First-principles data

Crystal & Space group & System & Theory & Remark & EA [eV] & lab value \\
\hline
MoSSe & P3m1 & two-dimensional (2D) nanosheet, thickness of 3 layers & LDA & doubtful & 4.13 & - \\
zinc-blende CdTe & F-43m & (110) surface, 13.6 Å film & PBE & - & 4.13 & CdTe (F-43m): electron affinity = 4.28 eV (p-type) \\
(100) In$_2$GaAs$_2$Sb surface & Imm2 & t$_{film}$ = 8.6 Å & HSEsol & - & 3.74 & - \\
quartz (silicon(IV) oxide) & P3$_2$21 & (0001) facet, t$_{film}$ = 5.5 Å & WC & - & 4.83 & SiO2 (amorphous): electron affinity = 0.9 eV (300 K, approximate) \\
GeBiSbTe4 & - & neutral Te vacancy (next to 3 Bi) in a sheet, supercell size: 28 atoms & HSE06@PBE & doubtful & 4.23 & - \\
(11-20) Sn$_2$GeSi surface & P3m1 & d$_{slab}$ = 8.6 Å, hydrogen termination & PBE & - & 3.68 & - \\
(100) Al$_3$PAs$_2$ surface & I-4m2 & t$_{film}$ = 10.0 Å & r2SCAN & - & 4.49 & - \\
HfNBr & Pmmn & sheet, 2 layers & rVV10 & - & 3.99 & - \\
Ge3SSeTe & P3m1 & (11-20)-oriented surface, slab thickness = 4.0 Å & PBEsol & - & 3.92 & - \\
InGaS$_3$ (indium gallium sulfide) & R3c & (11-20) facet, t$_{film}$ = 9.5 Å & PBEsol & - & 5.44 & - \\
SnSi2CGe2 & Imm2 & (100) surface, 3.6 Å film & PBEsol & - & 4.01 & - \\
(11-20) rhombohedral lanthanum gallium oxide surface & - & t$_{film}$ = 8.3 Å & PBEsol+D3 & - & 3.47 & - \\
CdBiO$_2$Cl & - & two-dimensional (2D) nanosheet & PBEsol & - & 3.65 & - \\
SnSi$_3$ (tin silicide) & Pmn2$_1$ & (100) facet, d$_{slab}$ = 4.0 Å, hydrogen termination & BLYP & - & 2.73 & - \\
(11-20) Tl$_2$ClBr surface & R-3m & t$_{film}$ = 4.5 Å & vdW-DF-C09 & - & 2.01 & - \\
(10-10) 2H-carborundum surface & P6$_3$mc & d$_{slab}$ = 5.3 Å, hydrogen termination & PBEsol & - & 1.78 & - \\